{"compound": "Ca2TiIrO6", "space_group": "#14", "method": "r2SCAN meta-GGA", "site moments (Ti) [μB]": -0.03, "site moments (Ir) [μB]": 0.44}
{"compound": "Sc3CoPt2", "space_group": "#65", "method": "r2SCAN meta-GGA", "site moments (Co) [μB]": 1.57}
{"compound": "Sc6In2O", "space_group": "#225", "method": "r2SCAN meta-GGA", "site moments (Sc) [μB]": 0.30, "site moments (In) [μB]": -0.06}
{"compound": "SrMnSbO6", "space_group": "#149", "method": "r2SCAN+U", "site moments (Mn) [μB]": 2.47, "site moments (O) [μB]": -0.13}
{"compound": "scheelite-type sodium cerium molybdate", "space_group": "#82", "method": "r2SCAN+U", "site moments (Ce) [μB]": 0.95}
{"compound": "AlMoBr7", "space_group": "#7", "method": "r2SCAN+U+rVV10", "site moments (Mo) [μB]": 1.56}
{"compound": "Sr2VCl6", "space_group": "#14", "method": "r2SCAN+U+rVV10", "site moments (V) [μB]": 2.46}
{"compound": "Rb2SrNpS4", "space_group": "#10", "method": "r2SCAN+rVV10", "site moments (Np) [μB]": 2.95}
{"compound": "Y7Au2S2", "space_group": "#44", "method": "r2SCAN meta-GGA", "site moments (Au) [μB]": 0.04}
{"compound": "Ac3I2O10", "space_group": "#139", "method": "r2SCAN meta-GGA", "site moments (I) [μB]": 0.04}
{"compound": "Ce2PCl2", "space_group": "#164", "method": "r2SCAN+rVV10", "site moments (Ce) [μB]": 1.02}
{"compound": "Fe5Al", "space_group": "#12", "method": "r2SCAN meta-GGA", "site moments (Al) [μB]": -0.14}
{"compound": "La3Ni7Rh2", "space_group": "R-3m", "method": "r2SCAN meta-GGA", "site moments (Rh) [μB]": 0.44}
{"compound": "PuH2CP2O6", "space_group": "C2/m", "method": "r2SCAN+U", "site moments (Pu) [μB]": 3.62}
{"compound": "PdPuOTe2", "space_group": "P4/nmm", "method": "r2SCAN meta-GGA", "site moments (Pu) [μB]": 4.10, "site moments (O) [μB]": -0.05}
{"compound": "Ba2CaCuSb2F14", "space_group": "C2/c", "method": "r2SCAN meta-GGA", "site moments (Cu) [μB]": 0.76}
{"compound": "K2NaZnF6", "space_group": "#225", "method": "r2SCAN meta-GGA", "site moments (Zn) [μB]": 0.28, "site moments (F) [μB]": 0.12}
{"compound": "ZrMnGe", "space_group": "P4/nmm", "method": "r2SCAN meta-GGA", "site moments (Zr) [μB]": -0.09, "site moments (Mn) [μB]": 3.66, "site moments (Ge) [μB]": -0.05}
{"compound": "CsCr3F9", "space_group": "P6/mmm", "method": "r2SCAN+U", "site moments (Cr) [μB]": 2.71}
{"compound": "MoCr2Pt9", "space_group": "#123", "method": "r2SCAN meta-GGA", "site moments (Mo) [μB]": 0.78, "site moments (Cr) [μB]": 3.24}
{"compound": "CsIn2NpI6", "space_group": "#146", "method": "r2SCAN+U", "site moments (Np) [μB]": 3.87}
{"compound": "C6H20CuNiO16", "space_group": "#2", "method": "r2SCAN+U+rVV10", "site moments (Cu) [μB]": 0.71, "site moments (Ni) [μB]": 1.74}
{"compound": "Cs3ThNp2Se6", "space_group": "#12", "method": "r2SCAN+rVV10", "site moments (Th) [μB]": 0.11, "site moments (Np) [μB]": 3.78}
{"compound": "K2CoBr2F2", "space_group": "C2/m", "method": "r2SCAN+U", "site moments (Co) [μB]": 2.52, "site moments (Br) [μB]": 0.05, "site moments (F) [μB]": 0.04}